First-principles data

We ran PBE0-D3(BJ)//ωB97X-D3(BJ) on gaseous Ir(Me-amd)(CO)2 (name: dicarbonyl(N,N'-dimethylacetamidinato)iridium) (remark: not checked against measurements) and found that its vertical ionization energy is 7.46 eV, its IP_ad is 7.23 eV, its electron affinity (adiabatic) is 0.18 eV and its vertical detachment energy (VDE) of the anion is 0.95 eV. We ran ωB97X-D3(BJ) on the transition state of the gas-phase oxidative addition Pt(CH3)2 + SiH2Cl2 → Pt(SiH2Cl)(CH3)2Cl (singlet path, step 2 of 2) and found that its modulus of the imaginary frequency ω‡ is 133 cm-1 and its sum of Hirshfeld atomic charges Σq over the fragment from reactant 1 is 0.18 e. We ran transition-state theory on optB88-vdW//r2SCAN+rVV10 on bis(ethylcyclopentadienyl)ruthenium adsorbed on a full inhibitor layer of iodoethane (bound by EtI → C2H4* + I* + ½ H2; 2.5 per nm²) on bare Ru(0001) (1.57 nm² cell, gas at 10 Pa) (remark: not checked against measurements; with estimated vibrations) and found that its log10(equilibrium coverage) of the molecularly adsorbed species at 250 °C, as a fraction of sites and with reactions neglected is -5.1. We ran PBEsol on r2SCAN geometries on dissolved Fe in TiAl3 in I4/mmm (rich limits set by the pure elements or spontaneous vacancies, ignoring other compounds) (remark: the same calculation in r2SCAN missed its lab check; this route is in doubt) and found that its equilibrium activation energy Q for diffusion via Al vacancies in the Ti-rich limit, measured from its lowest-energy site is 2.65 eV and its Q (V_Al mechanism, equilibrium, Al-rich, from the most stable site) is 4.83 eV. We ran RPBE//r2SCAN+rVV10 on the reaction Al(CH3)3(g) + H* → Al(CH3)2* + CH4(g) (exchange with a surface group; the molecule's C atom bonds to the surface group's H atom, and the rest of the molecule stays on the surface) at a surface N adatom on H-covered 2×2 AlN(0001) with adsorbed N adatoms (1.00 nm² supercell) (remark: not checked against measurements) and found that its E_ads of the unreacted molecule (negative = bound) is -0.61 eV, its reaction energy with both reactants and products at infinite separation is -0.83 eV, its energy of reaction from isolated reactants to adsorbed products, before any product desorbs is -0.73 eV and its energy required to desorb the gaseous product is -0.10 eV. We ran transition-state theory on HSE06-D3(BJ)//r2SCAN+rVV10 on the reaction SiH3* + H* → SiH2* + H2(g) (elimination from an adsorbed fragment; the group's H leaves with the other site's H) at the two atoms of one dimer (Ge-SiH3 and Ge-H) on Ge(001)-(2×1):H surface, apart from the reacting sites (2.56 nm² supercell) (remark: not checked against measurements; a spin crossing wasn't calculated) and found that its log10[k(300 °C)/s⁻¹] is -5.7, its log10[k(400 °C)/s⁻¹] is -2.5 and its log10[k(500 °C)/s⁻¹] is -0.1. When Mn5Si3-type Zr5Si3 is calculated with optB88-vdW//rev-vdW-DF2, the formation energy is -0.77 eV per atom. When it is measured, the formation enthalpy is -613 kJ/mol. When the gas-phase ion-pair formation e⁻ + W(vinyl)F5 → W(vinyl)F4⁺ + F⁻ + e⁻ is calculated with r2SCAN-D4//ωB97X-D3(BJ) (remark: not checked against measurements), the thermochemical threshold at 0 K is 9.20 eV. When Si–O bond cleavage in the silicon oxynitride cluster model Si(NH2)3-OSiH3 by H3PO4 in aqueous solution (associative pathway, 3 additional explicit waters, etchant concentration 1 mol/L) is calculated with r2SCAN-D4/SMD//B3LYP-D4 (remark: this method missed its lab check), the complexation free energy at 25 °C (reactant complex minus separated reactants) is -19.1 kJ/mol, the Gibbs free energy change at 25 °C from the separated reactants to transition state 1 (Si-O bond-forming step) is -2.4 kJ/mol, the free energy of intermediate 1 (adduct) at 25 °C with respect to the separated reactants is -34.8 kJ/mol, the ΔG(separated reactants → adduct Int2) at 25 °C is 3.8 kJ/mol, the ΔG(separated reactants → Si-O cleavage TS3) at 25 °C is 14.2 kJ/mol and the Gibbs free energy of the product complex relative to the separated reactants at 25 °C is -18.0 kJ/mol. When trigonal SiO2 (silica) in P3_121, trigonal (low-quartz structure, stretched by the same strain along both in-plane axes of (0001), thickness free to change) is calculated with r2SCAN meta-GGA, the smallest elastic wave modulus when biaxially strained by 22% is 24.3 GPa and the smallest elastic wave modulus when biaxially strained by 32% is 37.1 GPa. When the fluorine-magnesium pair (F_O–Mg_Al) in sapphire (alumina) (charge 0, atom: O with 3 Al at 1.81 to 1.94 Å and 1 Mg at 1.93 Å, 1.9 Å from the defect) is calculated with r2SCAN meta-GGA, the net Bader charge on O in the ground state is -1.65 e and the change in O Bader charge relative to the perfect crystal is 0.02 e. We ran r2SCAN meta-GGA on polar o-HfO2 with 6.25% of the cations replaced by Ti ((111) film, +1% biaxial strain, Hf30Ti2O64 SQS cell, homogeneous polarization switching via the tetragonal phase) (remark: the same calculation in r2SCAN+rVV10 missed its lab check; the tetragonal structure is distorted; real films switch at far lower fields) and found that its intrinsic Ec from the steepest slope of the path (forward) is 12.8 MV/cm and its intrinsic coercive field from the maximum slope of the switching path, backward is 20.3 MV/cm. We ran HISS on a ruthenium interstitial in hexagonal gallium nitride (spin state with total moment 1 μB for defect charge +1 and 0 μB for defect charge 0, metastable form of the defect at charge +1) (remark: one charge is never the lowest (negative U); the spin is unsure; this method missed its lab check) and found that its charge-state transition level (+/0) referenced to the VBM is 2.80 eV and its charge-state transition level (+/0) under the CBM is 1.26 eV. When Ca-doped BaZrO3 perovskite (4 Ca replacing Ba per 8 f.u.) (one quasi-random cell, stress-free, space group Pm) is calculated with GGA-PBEsol (remark: not checked against measurements), the min. optical phonon freq. at Γ (40 atoms/cell, no NAC) is 66 cm-1 and the highest optic-mode wavenumber at the Brillouin-zone centre (cell of 40 atoms, LO–TO splitting omitted) is 774 cm-1. When splitting of Si(CH3)2(OH)–OSiH3 (a cluster mimicking low-k organosilica) at the Si–O bond by HF under aqueous conditions (associative alternative to the lowest reaction path identified, at 1 M etchant with 3 more explicit waters) is calculated with PBE0-D3(BJ)/SMD//B3LYP-D4 (remark: this method missed its lab check), the activation free energy at 25 °C (largest rise from the reactants or any earlier minimum) is 82.9 kJ/mol. When orthorhombic Ni3Sn2 (at the r2SCAN equilibrium geometry, lattice constants ordered b < a < c) is calculated with LAK, the Fermi velocity averaged over the Fermi surface is 4.04 ×10⁵ m/s. When a surface O atom (bonded to O and 2 Hf; 2.2 Å below the adsorbate-free surface's top heavy atom) beside reacted F2 (split into 2 × F (on Hf)) on a-HfO2 (6.7 OH/nm²) (adsorption density 0.84 nm⁻²) is calculated with r2SCAN on r2SCAN+rVV10 geometries (remark: one small patch, and a learned potential made the glass; other products may be lower), the O Bader charge (ground state) is -0.69 e. When the ligand transfer O* + COF2 → O-COF* + F*, which hands F to a top Zn atom (originally bonded to 3 O) on pristine wurtzite ZnO(10-10) (1.34 nm² supercell) is calculated with r2SCAN+rVV10, the F-Zn separation at the saddle point (bond formed in the reaction) is 2.10 Å, the C-O separation at the saddle point (bond formed in the reaction) is 1.37 Å, the C-F separation at the saddle point (bond broken in the reaction) is 1.64 Å and the lower bound on the imaginary-mode wavenumber of the transition state is 151 cm-1. We ran HISS + one-dimensional multiphonon theory with HSE06 coupling on interstitial Fe in diamond cubic Si in Fd-3m (net spin 3 μB at charge +1 and 2 μB at charge 0) (remark: this level is far from its measurements; other routes probably dominate; such values missed their lab check badly, and real capture can be far faster) and found that its electron-capture cross section of the +1 charge state at 300 K, direct multiphonon process is 8.1e-15 cm². We ran GGA-PBEsol on monoclinic (P21/c) HfO2 with Sc on 6.25% of the cation sites and Nb on 6.25% of the cation sites (stress-free, one quasi-random Hf28Sc2Nb2O64 cell) (remark: not checked against measurements) and found that its average high-frequency dielectric constant ε∞ is 5.09. We ran r2SCAN meta-GGA on an O atom (bonded to 3 Ga; 2.40 Å from the defect) at an O vacancy holding one H (charge -1; as H on metal; the missing O was bonded to 3 Ga; nearest metals Ga at 1.6 Å, Ga at 1.6 Å, Ga at 2.1 Å, Ga at 3.3 Å and Ga at 3.4 Å) in amorphous Ga2O3 (remark: not checked against measurements; a learned potential made the glass; metals trap two of the electrons, and in HSE06 such forms are almost never as stable as charge +1; without the cell's charged background, about 0.2 eV higher per unit of positive charge; with the core hole its sign may differ) and found that its initial-state O 1s core-level binding energy shift relative to the O average in the defect-free film is -0.08 eV and its initial-state contribution to the O 1s binding energy shift, referenced to the same atom with no defect present is -0.09 eV. We ran optB88-vdW//rev-vdW-DF2 on CH3C(CH2)(CH3)N* → CH3C(CH2)CH3* + N* on the Si-terminated Mo3Si(110) surface (remark: not checked against measurements) and found that its reaction energy relative to isolated adsorbed species, without coadsorbate interactions is 0.90 eV. When hexagonal SrRh6As4 in P-6m2, hexagonal (geometry optimized at the r²SCAN level) is calculated with r2SCAN meta-GGA, the Fermi velocity averaged over the Fermi surface is 3.63 ×10⁵ m/s. We ran B2GP-PLYP-D3(BJ)//ωB97X-D3(BJ) on the gas-phase dissociative ionization e⁻ + Ir(Me-amd)(C2H4)2 → Ir(Me-amd)(C2H4)⁺ + C2H4 + 2 e⁻ (Me-amd: N,N'-dimethylacetamidinato) (remark: not checked against measurements) and found that its thermochemical threshold at 0 K is 8.53 eV.